HSE gives AlIn3Sb4 in P-43m (remark: doubtful: it includes the strain energy of another functional's geometry) a mixing energy relative to InSb and AlSb in the F-43m structure of 5.142 meV per atom.